Crystal  Symmetry  Functional  Result
Sc2RuSn2  C2/m  r2SCAN meta-GGA  states at Fermi level with spin-orbit coupling 0.45 per eV per atom
Ba8InAl2  Immm  r2SCAN meta-GGA  field gradient Vzz (In) -3.12 ×10²¹ V/m²; field gradient's asymmetry (In) 0.24; quadrupole coupling size (In) 58.2 MHz; highest NQR line (In) 9.65 MHz; field gradient Vzz (Al) 0.93 ×10²¹ V/m²; field gradient's asymmetry (Al) 0.74